compound; space group; theory; result; expt.
Ta2ReS6; Cm; optB86b-vdW; "density ρ 7.39 g/cm3; decomposition energy ΔE_d (compound minus competing phases) -66 meV atom⁻¹; density of states at the Fermi level 0.38 per eV per atom"; -
AgGa5O8; F-43m; r²SCAN; "density ρ 6.37 g/cm3; decomposition energy ΔE_d (compound minus competing phases) 156 meV atom⁻¹; E_coh 4.58 eV per atom; density of states at the Fermi level 0.04 per eV per atom"; -
chalcopyrite cadmium germanium diphosphide; I-42d; r²SCAN; "density ρ 4.57 g/cm3; decomposition energy ΔE_d (compound minus competing phases) -18 meV atom⁻¹; E_coh 3.10 eV per atom"; density = 4.48 g/cm³ (chalcopyrite)
Ta2NiSe4; P-3m1; r2SCAN+rVV10; "density ρ 9.22 g/cm3; decomposition energy ΔE_d (compound minus competing phases) 89 meV atom⁻¹; E_coh 5.36 eV per atom; density of states at the Fermi level 0.41 per eV per atom"; -
BaPd2Zn2; I4/mmm; r2SCAN+rVV10; "density ρ 7.68 g/cm3; decomposition energy ΔE_d (compound minus competing phases) 64 meV atom⁻¹; E_coh 3.40 eV per atom; density of states at the Fermi level 0.34 per eV per atom"; -
ZrCu2Cd; Fm-3m; r²SCAN; "density ρ 8.58 g/cm3; decomposition energy ΔE_d (compound minus competing phases) 1 meV atom⁻¹; E_coh 3.81 eV per atom; density of states at the Fermi level 0.33 per eV per atom"; -
NbMn2Ni9; P4/mmm; r²SCAN; "density ρ 8.79 g/cm3; decomposition energy ΔE_d (compound minus competing phases) 36 meV atom⁻¹; E_coh 4.76 eV per atom; density of states at the Fermi level 0.60 per eV per atom"; -
KLi6TaO6; R-3m; r2SCAN+rVV10; "density ρ 4.30 g/cm3; decomposition energy ΔE_d (compound minus competing phases) -32 meV atom⁻¹; E_coh 5.00 eV per atom"; -